Crystal, Symmetry, Theory, Result
monoclinic Ge5As2Te8, No. 12, r2SCAN+rVV10, avg. Bader charge (Ge) 0.39 e; avg. Bader charge (As) 0.09 e; avg. Bader charge (Te) -0.27 e
monoclinic V6Mo, No. 12, r2SCAN meta-GGA, avg. Bader charge (V) 0.19 e; avg. Bader charge (Mo) -1.13 e
monoclinic Zr8NbBi2, No. 12, r2SCAN meta-GGA, avg. Bader charge (Zr) 0.41 e; avg. Bader charge (Nb) -0.63 e; avg. Bader charge (Bi) -1.34 e
hexagonal NdPt5, No. 191, r2SCAN meta-GGA, avg. Bader charge (Nd) 1.86 e; avg. Bader charge (Pt) -0.37 e
cubic Y12Cu6Sn, No. 204, r2SCAN meta-GGA, avg. Bader charge (Y) 1.26 e; avg. Bader charge (Cu) -1.90 e; avg. Bader charge (Sn) -2.49 e
monoclinic Y4Mg5Co2, No. 10, r2SCAN meta-GGA, avg. Bader charge (Y) 1.27 e; avg. Bader charge (Mg) -0.07 e; avg. Bader charge (Co) -2.37 e
triclinic C8H3ClO3, No. 2, r2SCAN+rVV10, avg. Bader charge (C) 0.42 e; avg. Bader charge (H) 0.12 e; avg. Bader charge (O) -1.17 e; avg. Bader charge (Cl) -0.21 e
monoclinic MgZn3S4, No. 6, r2SCAN meta-GGA, avg. Bader charge (Mg) 1.67 e; avg. Bader charge (Zn) 0.97 e; avg. Bader charge (S) -1.15 e
orthorhombic BaSr2Al4, No. 71, r2SCAN meta-GGA, avg. Bader charge (Ba) 1.20 e; avg. Bader charge (Sr) 1.31 e; avg. Bader charge (Al) -0.95 e
orthorhombic BiF3, No. 63, r2SCAN meta-GGA, avg. Bader charge (Bi) 2.30 e; avg. Bader charge (F) -0.77 e
K3Ta2AsS11, Cc, r2SCAN meta-GGA, avg. Bader charge (K) 0.86 e; avg. Bader charge (Ta) 2.11 e; avg. Bader charge (As) 0.78 e; avg. Bader charge (S) -0.69 e
rhombohedral Rb4LiI5, No. 166, r2SCAN+rVV10, avg. Bader charge (Rb) 0.82 e; avg. Bader charge (Li) 0.93 e; avg. Bader charge (I) -0.84 e
monoclinic Ca(O2)2, No. 10, r2SCAN+rVV10, avg. Bader charge (Ca) 1.59 e; avg. Bader charge (O) -0.40 e
trigonal K3CeTa2O9, No. 164, r2SCAN meta-GGA, avg. Bader charge (K) 0.85 e; avg. Bader charge (Ce) 2.40 e; avg. Bader charge (Ta) 3.02 e; avg. Bader charge (O) -1.22 e
orthorhombic CsCoPuSe3, No. 63, r2SCAN+rVV10, avg. Bader charge (Cs) 0.80 e; avg. Bader charge (Co) 0.67 e; avg. Bader charge (Pu) 1.73 e; avg. Bader charge (Se) -1.07 e
Na2ZnMnO4, P2/m, r2SCAN+U, avg. Bader charge (Na) 0.86 e; avg. Bader charge (Zn) 1.32 e; avg. Bader charge (Mn) 1.97 e; avg. Bader charge (O) -1.25 e
tetragonal Sc3Ir2Cu, No. 123, r2SCAN meta-GGA, avg. Bader charge (Sc) 1.60 e; avg. Bader charge (Ir) -1.77 e; avg. Bader charge (Cu) -1.24 e
CaAg4Al2, I4/mmm, r2SCAN meta-GGA, avg. Bader charge (Ca) 1.40 e; avg. Bader charge (Ag) -0.73 e; avg. Bader charge (Al) 0.77 e
tetragonal Tl5AuBr8, No. 82, r2SCAN+rVV10, avg. Bader charge (Tl) 0.67 e; avg. Bader charge (Au) 0.55 e; avg. Bader charge (Br) -0.49 e
triclinic ScI4, No. 2, r2SCAN+rVV10, avg. Bader charge (Sc) 1.79 e; avg. Bader charge (I) -0.45 e
tetragonal Ca5Pd2Bi, No. 140, r2SCAN meta-GGA, avg. Bader charge (Ca) 1.28 e; avg. Bader charge (Pd) -2.07 e; avg. Bader charge (Bi) -2.27 e
orthorhombic RbLiLa2O4, No. 63, r2SCAN meta-GGA, avg. Bader charge (Rb) 0.82 e; avg. Bader charge (Li) 0.88 e; avg. Bader charge (La) 2.04 e; avg. Bader charge (O) -1.45 e
orthorhombic LiCoAsO4, No. 62, r2SCAN+U, avg. Bader charge (Li) 0.91 e; avg. Bader charge (Co) 1.46 e; avg. Bader charge (As) 2.77 e; avg. Bader charge (O) -1.28 e
hexagonal FeAl6Si2, No. 189, r2SCAN meta-GGA, avg. Bader charge (Fe) -4.13 e; avg. Bader charge (Al) 1.54 e; avg. Bader charge (Si) -2.54 e
orthorhombic MgPb2As2, No. 36, r2SCAN+rVV10, avg. Bader charge (Mg) 1.59 e; avg. Bader charge (Pb) 0.57 e; avg. Bader charge (As) -1.36 e
Ba7SbSe5, Cmcm, r2SCAN+rVV10, avg. Bader charge (Ba) 1.34 e; avg. Bader charge (Sb) -1.91 e; avg. Bader charge (Se) -1.46 e
rhombohedral Ba2CoRhGa6, No. 166, r2SCAN meta-GGA, avg. Bader charge (Ba) 1.17 e; avg. Bader charge (Co) -0.57 e; avg. Bader charge (Rh) -1.03 e; avg. Bader charge (Ga) -0.12 e
CaFe2O2(PO4)2, Fddd, r2SCAN+U, avg. Bader charge (Ca) 1.69 e; avg. Bader charge (Fe) 2.04 e; avg. Bader charge (P) 3.89 e; avg. Bader charge (O) -1.35 e
orthorhombic Na2PdTe2, No. 36, r2SCAN+rVV10, avg. Bader charge (Na) 0.84 e; avg. Bader charge (Pd) -0.29 e; avg. Bader charge (Te) -0.70 e
orthorhombic V6Rh5Pt, No. 71, r2SCAN meta-GGA, avg. Bader charge (V) 1.07 e; avg. Bader charge (Rh) -1.01 e; avg. Bader charge (Pt) -1.38 e
orthorhombic Pd3AgHg2, No. 65, r2SCAN meta-GGA, avg. Bader charge (Pd) -0.10 e; avg. Bader charge (Ag) 0.13 e; avg. Bader charge (Hg) 0.09 e
monoclinic Ba6BiS2I3, No. 12, r2SCAN+rVV10, avg. Bader charge (Ba) 1.29 e; avg. Bader charge (Bi) -1.86 e; avg. Bader charge (S) -1.56 e; avg. Bader charge (I) -0.91 e